Simulation summary

crystal  symmetry  case  functional  remark  result
antipolar orthorhombic (Pbca) Hf0.75Zr0.25O2 doped with 3.12 cat.% Ti  -  stress-free, Hf23Zr8TiO64 SQS supercell, one configuration  r²SCAN+rVV10  -  cell volume normalised by the number of cation sites 32.91 Å^3
elementary step SiCH3* + H* → CH4* + Si* on CoSi2(110) with mixed Co/Si termination  -  -  rev-vdW-DF2  not checked against measurements  energy of reaction with all species adsorbed separately 0.59 eV
Al-terminated D023-ZrAl3(110) covered by a CN adlayer  -  in-plane cell area 1.47 nm²  rev-vdW-DF2  not checked against measurements; the surface itself rearranges; at best metastable in rev-vdW-DF2; lies above a mixture of thinner and denser layers in rev-vdW-DF2  average formation energy ΔE_form per adsorbed species at 5.4 adsorbates/nm², with gaseous CH4, NH3 and H2 as references 2.08 eV
hexagonal La2O3(0001) hydroxylated to 10.0 OH/nm²  -  reaction O-H* + Zr(NMe2)4 → O-Zr(NMe2)3* + HNMe2 (first ligand exchange), A = 1.20 nm² per surface cell  r²SCAN+rVV10  not checked against measurements; includes a rearrangement after desorption  energy of desorption of the gaseous product -0.13 eV
surface-hydroxylated α-Al2O3(0001) with bridge-bonded OH at an areal density of 15.3 nm⁻²  -  band of the umbrella of CH3 bonded to Si (3 modes per cell) at the reacting site before the step O-SiMe3* + ZnEt2 → O-ZnEt* + SiMe3Et (earlier: SiMe3(NMe2) binds at O-H and loses NMe2 as HNMe2), in-plane cell area of 1.4 nm²  r²SCAN+rVV10  not checked against measurements  IIR per cell (E ⊥ surface) 30 km/mol
reaction Rh(Cp)* + H* → Rh* + CpH* on Rh(100)  -  -  optB88-vdW//rev-vdW-DF2  the same calculation in rev-vdW-DF2 missed its lab check; only an estimate, as no saddle converged  barrier height from the separately adsorbed reactants 1.60 eV
interstitial O near the a-HfO2/a-InGaZnO4 interface  -  0.8 Å into the amorphous InGaZnO4 from interface 2, bonded to 1 Hf + 1 In + 1 O at charge +1, bonded to 1 Ga + 2 Hf at charge -2  hybrid DFT (HSE06)  one site in one model; shallow levels aren't counted  most stable defect charge state with the Fermi energy at the amorphous InGaZnO4 valence-band edge 1 e; most stable charge state when EF lies at the CBM of a-InGaZnO4 0.00 e
gaseous Te(SH)  -  name: (sulfanyl)tellurium  G0W0@ωB97X-D3(BJ)//ωB97X-D3(BJ)  not checked against measurements  binding energy of occupied level 7, counted from the highest, with levels of like energy grouped 11.9 eV; binding energy of occupied level 8, counted from the highest, with levels of like energy grouped 14.4 eV; binding energy of occupied level 9, counted from the highest, with levels of like energy grouped 18.3 eV; binding energy of occupied level 10, counted from the highest, with levels of like energy grouped 19.2 eV; binding energy of occupied level 11, counted from the highest, with levels of like energy grouped 23.4 eV
amorphous InGaZnO4 quenched at 3 K/ps  -  O atom (bonded to 1 In and 2 Ga; 2.89 Å from the defect) at an O vacancy with one H 3.7 Å away (charge -1; as H on metal; the missing O was bonded to 1 In, 1 Ga and 2 Zn; the metals nearest to the vacant site are Ga at 1.2 Å, Ga at 1.7 Å, Ga at 2.8 Å, Zn at 3.0 Å and In at 3.3 Å)  LAK on r²SCAN geometries  such values missed their lab check; a learned potential made the glass; it may ionize in a larger cell; metals trap two of the electrons, and in HSE06 such forms are almost never as stable as charge +1  ¹⁷O quadrupole coupling C_Q (eQV_zz/h) 5.38 MHz
O* on Ru(0001) in the presence of 3.1 adsorbed Me-amd per nm²  -  1.59 nm² cell, Me-amd: N,N'-dimethylacetamidinate  r²SCAN+rVV10//rev-vdW-DF2  the same calculation in rev-vdW-DF2 missed its lab check on clean surfaces  formation energy w.r.t. H2O(g) + H2(g) -0.65 eV
indium zinc oxide (amorphous, 1 In per 1 Zn)  -  O atom (bonded to 3 In and 2 Zn; 3.32 Å from the defect) at an O vacancy holding one H (charge -1; as H on metal; the missing O was bonded to 3 In; nearest metals In at 2.1 Å, In at 2.2 Å, In at 2.3 Å, Zn at 3.1 Å and Zn at 3.2 Å)  DFT (r2SCAN)  not checked against measurements; a learned potential made the glass; it may ionize in a larger cell; metals trap two of the electrons, and in HSE06 such forms are almost never as stable as charge +1; without the cell's charged background, about 0.2 eV higher per unit of positive charge; with the core hole its sign may differ  initial-state O 1s core-level binding energy shift relative to the O average in the defect-free film -0.05 eV; defect-induced initial-state shift in the O 1s binding energy of the same atom 0.10 eV
bixbyite In2O3  Ia-3, #206  Ag_In, charge -1, spin 1/2, on the In site with 6 O at a mean 2.19 Å, about C2 symmetry, nucleus: In with 6 O at 2.15 to 2.23 Å, 3.34 Å from the atom with the most spin, mean of 2 alike  hybrid DFT (HSE06)  the isotropic part lacks core polarization  ¹¹⁵In isotropic hyperfine constant -47.8 MHz; b(¹¹⁵In) (A∥ = a + 2b) 0.61 MHz